First-principles data

Al(CH3)2 surface species on a NiAl(100) slab with aluminum termination was studied in rev-vdW-DF2 (remark: this method missed its lab check), where its formation energy referenced to solid Al and gas-phase CH4 and H2 equals 0.03 eV. Within PBEsol on r²SCAN geometries, an extra K atom in amorphous TiB2 (relaxed from the largest voids, mean over sites) (remark: not checked against measurements; a learned potential made the glass; the glass settled further at some sites; an estimate, as the glass settled further at some sites) is found to have a dissolution energy relative to bulk K of 2.97 eV. Within r2SCAN, an O atom (bonded to 1 Ga and 2 Zn; 3.51 Å from the defect) at an O vacancy (charge +2; the missing O was bonded to 2 Ga and 1 Zn; nearest metals Ga at 2.7 Å, Ga at 3.2 Å, Ga at 3.3 Å, Zn at 3.4 Å and Ga at 3.5 Å) in amorphous Ga-Zn-O with Ga:Zn = 1:1 (remark: not checked against measurements; a learned potential made the glass; includes a lasting rearrangement of the glass; without the cell's charged background, about 0.2 eV higher per unit of positive charge; with the core hole its sign may differ) is found to have an initial-state oxygen 1s core-electron binding energy minus its mean value in the film without defects of -0.36 eV and a defect-induced initial-state shift in the O 1s binding energy of the same atom of 0.14 eV. the TiC(100)-supported Sn_4 cluster (bare support) (most stable flat-lying geometry) was studied in r²SCAN+rVV10, where its smallest Sn-Sn separation within the cluster equals 3.07 Å, its closest contact with a surface C atom equals 2.24 Å, its sum of the Bader charges of the cluster atoms equals 0.78 e, its net Hirshfeld spin moment of the cluster equals 0.0 Bohr magnetons and its E_adh (vs. isolated cluster at its as-adsorbed geometry, positive if bound) equals 8.20 eV. Within optB88-vdW//rev-vdW-DF2, the reaction of gaseous HfI4 with 2 Si2H6(g) to give solid HfSi2, 2 SiI2(g) and 6 H2(g) (remark: this method missed its lab check, putting depositions too far uphill) is found to have a ΔE_rxn (electronic) of 2.91 eV, a ΔG_rxn (200 °C, each gas at 1 bar) of -0.06 eV, a ΔG_rxn (300 °C, each gas at 1 bar) of -0.62 eV and a ΔG_rxn (400 °C, each gas at 1 bar) of -1.18 eV. Within r²SCAN ΔSCF on r²SCAN+rVV10 geometries, a surface Ga atom (bonded to 4 N, and to Al of the adsorbate; 1.1 Å below the adsorbate-free surface's top heavy atom) beside reacted AlMe2Cl (split into CH3AlCl (on Ga and N) and CH3 (on Ga)) on bare GaN(10-10) (coverage 1.01 per nm²) (remark: its lab check passed, but had no case like this; other products may be lower) is found to have a gallium 2p3/2 core-electron binding energy shift (ΔCEBE) from the same level in the substrate of 0.24 eV, an initial-state term of ΔE_B(Ga 2p3/2) relative to the substrate line of 0.26 eV and a Ga 2p3/2 final-state shift vs. the substrate line of -0.02 eV. The (N(O)–Zr(La)) defect complex in A-lanthanum sesquioxide (charge +1, spin 1/2, on the O site with 6 La at a mean 2.73 Å, about C1 symmetry, nucleus: Zr with 5 O at 2.05 to 2.22 Å and 1 N at 2.34 Å, part of the defect, 2.34 Å from the atom with the most spin) was studied in r²SCAN on HSE06 geometries (remark: this charge is never the stable one; the isotropic part is numerically unsure by about 3 MHz; the isotropic part lacks core polarization; in a test radical the isotropic part was over 25% off the all-electron value), where its ⁹¹Zr isotropic hyperfine coupling constant equals 9.62 MHz. The mean line of the regular O atoms 3 to 5.5 Å from the metal in the amorphous ZrO2 in a stack of Pt(111)/amorphous ZrO2/Pt(111) stack was studied in PBEsol on r²SCAN geometries (remark: one small model of the interface), where its RMS deviation of per-atom initial-state O 1s shifts from their mean equals 0.20 eV.